Computed values

| crystal | space group | system | method | remark | result |
|---|---|---|---|---|---|
| NaAs$_{3}$O$_{4}$Br$_{2}$ | Amm2, orthorhombic | - | hybrid DFT (HSE06) | - | volume 15.9 Å^3/atom |
| CSe$_{2}$ | P4$_{2}$/mnm, tetragonal | at 3 GPa | r2SCAN0 | - | calculated VBM–CBM gap 3.05 eV |
| Bi$_{3}$Mg$_{4}$K | R$\bar{3}$m, rhombohedral | - | WC | doubtful: it includes the strain energy of another functional's geometry | formation energy -0.34 eV/atom |
| Ta$_{2}$Ge | I4/mcm, tetragonal | - | DFT-PBEsol | - | volume 16.5 Å^3/atom |
| ZnInGeAs3 | Cm | +1.5% biaxial strain in the (001) plane | DFT (r2SCAN) | - | electronic density of states near the Fermi level (within about 0.2 eV) 0.018 states/eV per atom; energy difference ΔE with respect to the unstrained lattice 3.797 meV atom⁻¹; average in-plane normal stress (+ tensile, − compressive) 1.657 GPa |
| BaRb$_{2}$SiSe$_{4}$ | I$\bar{4}$2m, tetragonal | - | DFT (r2SCAN) | doubtful | hole conductivity effective mass (directional harmonic mean) 1.523 m_e |
| InAu$_{6}$La$_{2}$ | Fm$\bar{3}$m, cubic | - | PET-MAD-S 1.6 (machine-learned potential) | - | volume 23.2 Å^3/atom |
| CuPd$_{5}$ | Cmmm, orthorhombic | - | PET-OMAD-S (machine-learned potential) | - | volume 14.1 Å^3/atom |